Calculated properties

Task: estimate the LAK on r2SCAN geometries result for an O atom (of a hydroxyl; neighbours Zn at 2.03 Å (which has 4 O), Zn at 2.07 Å (5 O), In at 2.35 Å (6 O); H at 0.970 Å; 0.97 Å from the defect) at interstitial H (charge +1; as a hydroxyl; nearest metals In at 2.5 Å, Zn at 2.5 Å, Zn at 2.5 Å, Ga at 2.8 Å and Zn at 3.1 Å) in a-InGaZnO4 (remark: such values missed their lab check; a learned potential made the glass).
Answer: ¹⁷O C_Q -6.40 MHz and electric-field-gradient (EFG) asymmetry η 0.30

Task: estimate the HSE06+D3(BJ) result for interstitial O near the interface of amorphous Al2O3 on monolayer MoS2 (5.5 Å into the amorphous Al2O3 from interface 1, bonded to 2 Al + 1 O at charge +1, bonded to 3 Al at charge -2) (remark: one site in one model; a metastable level; not converged with the cell's size; its depth differs with its charge; this method missed its lab check).
Answer: (-1/-2) charge transition level above the VBM of monolayer MoS2 0.81 eV, (-1/-2) charge transition level relative to the monolayer MoS2 CBM, measured downward 1.31 eV, defect level (-1/-2) above EV of a-Al2O3 1.59 eV and depth of the (-1/-2) defect level below the conduction band edge of amorphous Al2O3 3.84 eV

Task: estimate the CCSD(T)//ωB97X-D3(BJ) result for gaseous Ni(CO)3(PH3) (name: tricarbonyl(phosphine)nickel) (remark: not checked against measurements; a large triples correction).
Answer: vertical IE 8.35 eV and adiabatic IE 8.01 eV

Task: estimate the HSE result for Al on Zr's site next to W on Hf's site in HfZrO4 (Pc) (polar orthorhombic phase, Hf and Zr in alternate (001) planes, charge +2, spin 1/2, about C1 symmetry, nucleus: O with 1 Al at 1.93 Å, 1 Hf at 2.28 Å and 1 Zr at 2.53 Å, with the most spin).
Answer: isotropic ¹⁷O hyperfine constant A_iso -49.0 MHz, ¹⁷O anisotropic hfi parameter (A∥ − a)/2 -117 MHz, ¹⁷O quadrupolar coupling constant CQ -12.5 MHz, EFG asymmetry (Vxx − Vyy)/Vzz 0.35, Voronoi atomic spin population ρ 0.770 electrons and atomic s spin population ρs (PAW sphere) 0.012 electrons

Task: estimate the RPBE//rev-vdW-DF2 result for IrCl(CO)3 adsorbed on Si-terminated IrSi(011) (axes b < a < c) with 7.6 Si per nm² adsorbed beforehand (surface cell area 1.57 nm²) (remark: the same calculation in rev-vdW-DF2 missed its lab check on clean surfaces; an adsorbed state may be short-lived; it may split as it lands).
Answer: ΔE_ads (negative for stable adsorption) -1.30 eV and ΔΔE_ads vs. clean surface (positive = weaker binding) 0.28 eV

Q: What does LAK on r2SCAN geometries give for an O atom (bonded to 2 In and 1 Zn; to 2 In and 2 Zn without the defect; 2.91 Å from the defect) at an O vacancy holding two H (charge +2; as one H on metal and a hydroxyl; the missing O was bonded to 4 Zn; nearest metals Zn at 1.7 Å, Zn at 2.0 Å, Zn at 2.2 Å, Zn at 2.6 Å and In at 3.1 Å) in amorphous In-Zn oxide (In:Zn = 1:5) (remark: such values missed their lab check; a learned potential made the glass; includes a lasting rearrangement of the glass)?
A: The ¹⁷O C_Q is 2.51 MHz.

Task: estimate the r2SCAN ΔSCF result for a W atom (bonded to 1 O at 1.95 Å, 1 N at 2.08 Å and 6 W at 2.72 to 3.32 Å; bonded to the added N; in the electrode's outer plane that the polarization points away from) at N on O's site (1.3 Å outside the electrode's outer plane that the polarization points away from) in a stack of orthorhombic Hf0.5Zr0.5O2 between W(001) electrodes with 6.0 more O per nm² (remark: atoms' shifts narrowly missed their lab check; one small model of the interface; the stack has a lower, rebuilt form).
Answer: W 4f core-level shift (CLS) referenced to the same atom in the defect-free cell -0.10 eV

Q: What does r²SCAN give for an O atom (bonded to 3 Ga; 3.97 Å from the defect) (the higher in coupling of 2 such) at an O vacancy holding one H (charge -1; as H on metal; the missing O was bonded to 3 Ga; nearest metals Ga at 1.7 Å, Ga at 1.9 Å, Ga at 2.1 Å, Ga at 3.1 Å and Ga at 3.3 Å) in a-Ga2O3 (remark: such values missed their lab check; a learned potential made the glass; metals trap two of the electrons; includes a lasting rearrangement of the glass)?
A: The ¹⁷O C_Q is 5.78 MHz and the electric-field-gradient (EFG) asymmetry η is 0.11.

Q: What does PBEsol on HSE06 geometries give for a Br(O) center in monoclinic hafnium dioxide (charge 0, spin 1/2, on the O site with 3 Hf at a mean 2.08 Å, about C1 symmetry, nucleus: Hf with 6 O at 2.08 to 2.24 Å and 1 Br at 2.49 Å, with the most spin) (remark: hardly checked against measurements for such a metal; the orbital term is left out, and may be large; the isotropic part lacks core polarization)?
A: The A_iso(¹⁷⁷Hf) is -3.66 MHz and the ¹⁷⁷Hf anisotropic hyperfine parameter b (A∥ = a + 2b) is -6.47 MHz.

Q: What does DD-PBE0 on r2SCAN geometries give for an extra In atom in amorphous La2O3 (Fermi level at mid-gap) (remark: not checked against measurements; a learned potential made the glass; this method may prefer other sites)?
A: The charge state with the lowest formation energy is 1 e.

Task: estimate the LAK on r2SCAN geometries result for an H on metal at an O vacancy holding two H (charge 0) in a-In-Ga-O (cation ratio In:Ga = 1:2) (remark: such values missed their lab check, which had only other elements; a learned potential made the glass; some sites include a lasting rearrangement of the glass).
Answer: unsigned quadrupolar coupling C_Q of the ²H nucleus, average of 16 sites 0.079 MHz, min. absolute ²H QCC (C_Q, 16 sites) 0.029 MHz, maximum magnitude of the ²H quadrupolar coupling constant C_Q over 16 sites 0.101 MHz, spread (1 s.d.) in the absolute value of the nuclear quadrupole coupling constant C_Q of ²H among 16 sites 0.016 MHz, mean magnitude of the nuclear quadrupole coupling constant C_Q of ²H over the 9 sites bonded to 1 Ga 0.081 MHz and mean magnitude of the nuclear quadrupole coupling constant C_Q of ²H over the 4 sites bonded to 2 Ga 0.088 MHz

Q: What does r2SCAN+rVV10 give for La-doped orthorhombic Pbcn HfO2 with 6.25% of cation sites doped and charge-compensating O vacancies on 1.56% of O sites (polar-phase (111) in-plane lattice, ε∥ = +3%, this phase in its lowest-energy epitaxial orientation, single quasirandom Hf30La2O63 supercell) (remark: not checked against measurements)?
A: The total energy difference with respect to the Pca2_1 ferroelectric film is 37.0 meV per formula unit.